Compound  Symmetry  System  measured  Method  Remark  Result
K₆Pb₂O₅ (122̄) surface  P1̄, No. 2  O-terminated, with K₆Pb₂O₄ beneath, from the bulk band edges  -  HSE  -  electron affinity 0.60 eV
Sr₄Mn₃O₁₀ (010) surface  Cmce, No. 64  O-terminated, with Sr and Mn beneath, from the bulk band edges  -  HSE  -  electron affinity 1.29 eV
fcc palladium  -  dilute Al impurity  -  r²SCAN  it replaces Pd  heat of solution from its element -2.68 eV; heat of solution at saturation 0.09 eV; change of volume -2.3 Å³ per solute atom
SrGeS₃ (111̄) surface  C2/m, No. 12  S-terminated, with S and GeS beneath  -  r2SCAN+rVV10  -  surface energy 0.34 J/m2
C₈H₁₈Cd₂Cl₄N₂O₆  P2₁/c, No. 14  -  -  r2SCAN+rVV10  -  calculated layer band gap 4.71 eV
GdGa6  P4/nbm  neutral Gd vacancy, Gd-rich  -  r²SCAN  -  defect formation energy 3.37 eV
NdEr₃S₆  P2₁/m, No. 11  Mg substitutional on Er (Mg_Er), site 2e at 0.16 0.25 0.59  -  r2SCAN with HSE06 band edges  further charges may be stable; 4f levels left out  transition level above valence band (+1/-1) 0.15 eV; transition level below conduction band (+1/-1) 1.65 eV
cubic spinel AgIn₅S₈  F4̄3m, No. 216  F substitutional on S (F_S), site 16e at 0.87 0.87 0.87  -  HSE  -  transition level above valence band (+1/0) 0.94 eV; transition level below conduction band (+1/0) 0.01 eV
cubic double perovskite barium magnesium tungstate  -  H interstitial defect (Hᵢ)  -  HSE  further charges may be stable  transition level above valence band (+1/0) 3.75 eV; transition level below conduction band (+1/0) 0.57 eV
C11b tungsten silicide (101) surface  -  Si-terminated, with W beneath  -  r²SCAN  -  surface energy 2.27 J/m2
wurtzite AlSb  P63mc  (21-30) surface, ending in AlSb over AlSb, from the bulk band edges  AlSb (F-43m): ionisation energy 5.2 eV  r2SCAN+rVV10  -  ionization energy 4.93 eV
ZrGe₂ (zirconium digermanide)  Cmcm, No. 63  dilute Au impurity  -  r²SCAN  it replaces Ge; with a chemical potential of -0.13 eV for the replaced atom  heat of solution from its element -0.25 eV